DFT results

C4I8OY9 (Pmmn, no. 59) by r2SCAN+rVV10 -> states at the Fermi level 0.23 per eV per atom
In3Se4 (R-3m, no. 166) by r2SCAN+rVV10 -> states at the Fermi level 0.14 per eV per atom
CuGaInZr (Pmmm, no. 47) by DFT (r2SCAN) -> states at the Fermi level 0.30 per eV per atom
Ag5AsO6 (C2/m) by DFT (r2SCAN) -> states at the Fermi level 0.42 per eV per atom